| crystal | symmetry | method | remark | result |
|---|---|---|---|---|
| Sc6Te2Se | C2/m | r2SCAN+rVV10 | - | equilibrium crystal shape (ECS) elongation 1.04; equilibrium morphology flatness 1.092; relative area of the most exposed facet family in the Wulff construction 37 %; Wulff-averaged surface energy 1.08 J m⁻²; formation energy of a 5-nanometer particle -0.827 eV per atom; sphericity Ψ of the equilibrium particle shape 0.92 |
| Zr6CN3 | R3 | r2SCAN | - | equilibrium crystal shape (ECS) elongation 1.09; equilibrium morphology flatness 1; Wulff-averaged surface energy 2.008 J m⁻²; formation energy of a 5-nanometer particle -1.130 eV per atom; sphericity Ψ of the equilibrium particle shape 0.95 |
| RbGe3As3 | Pnma | r2SCAN+rVV10 | - | equilibrium crystal shape (ECS) elongation 1.02; equilibrium morphology flatness 1.68; relative area of the most exposed facet family in the Wulff construction 29 %; Wulff-averaged surface energy 0.53 J m⁻²; formation energy of a 5-nanometer particle -0.141 eV per atom; sphericity Ψ of the equilibrium particle shape 0.89 |
| CuNi9O10 | P-1 | r2SCAN+U | - | equilibrium crystal shape (ECS) elongation 1.016; equilibrium morphology flatness 1.05; relative area of the most exposed facet family in the Wulff construction 35 %; Wulff-averaged surface energy 1.05 J m⁻²; formation energy of a 5-nanometer particle -1.080 eV per atom; sphericity Ψ of the equilibrium particle shape 0.81 |
| Ti2Si | P63/mmc | r2SCAN | - | equilibrium crystal shape (ECS) elongation 1; equilibrium morphology flatness 1.08; relative area of the most exposed facet family in the Wulff construction 49 %; Wulff-averaged surface energy 2.014 J m⁻²; formation energy of a 5-nanometer particle -0.417 eV per atom |
| Zn3Ga | Pm-3m | r2SCAN | - | equilibrium crystal shape (ECS) elongation 1; equilibrium morphology flatness 1; Wulff-averaged surface energy 0.587 J m⁻²; formation energy of a 5-nanometer particle 0.134 eV per atom; sphericity Ψ of the equilibrium particle shape 0.96 |
| La3Se4 | I-43d | r2SCAN+rVV10 | - | equilibrium crystal shape (ECS) elongation 1; equilibrium morphology flatness 1; Wulff-averaged surface energy 0.81 J m⁻²; formation energy of a 5-nanometer particle -2.162 eV per atom; sphericity Ψ of the equilibrium particle shape 0.97 |
| PbGe3 | P-4m2 | r2SCAN+rVV10 | with most of the surface rearranged | equilibrium crystal shape (ECS) elongation 1; equilibrium morphology flatness 1.06; relative area of the most exposed facet family in the Wulff construction 52 %; Wulff-averaged surface energy 0.72 J m⁻²; formation energy of a 5-nanometer particle 0.340 eV per atom; sphericity Ψ of the equilibrium particle shape 0.95 |
| Sr2ZnTeO6 | C2/m | r2SCAN | - | equilibrium crystal shape (ECS) elongation 1.02; equilibrium morphology flatness 1.056; relative area of the most exposed facet family in the Wulff construction 26 %; Wulff-averaged surface energy 1.14 J m⁻²; formation energy of a 5-nanometer particle -2.117 eV per atom; sphericity Ψ of the equilibrium particle shape 0.95 |
| sodium indium tungstate | P2/c | r2SCAN | - | equilibrium crystal shape (ECS) elongation 1.38; equilibrium morphology flatness 1.21; relative area of the most exposed facet family in the Wulff construction 22 %; Wulff-averaged surface energy 0.63 J m⁻²; formation energy of a 5-nanometer particle -2.200 eV per atom; sphericity Ψ of the equilibrium particle shape 0.90 |
| BaLa2ZnO5 | I4/mcm | r2SCAN | - | equilibrium crystal shape (ECS) elongation 1; equilibrium morphology flatness 1.046; relative area of the most exposed facet family in the Wulff construction 29 %; Wulff-averaged surface energy 1.00 J m⁻²; formation energy of a 5-nanometer particle -2.949 eV per atom; sphericity Ψ of the equilibrium particle shape 0.96 |
| Pd3Pt4Al | I4/mmm | r2SCAN+rVV10 | - | equilibrium crystal shape (ECS) elongation 1.02; equilibrium morphology flatness 1; Wulff-averaged surface energy 2.151 J m⁻²; formation energy of a 5-nanometer particle -0.127 eV per atom; sphericity Ψ of the equilibrium particle shape 0.94 |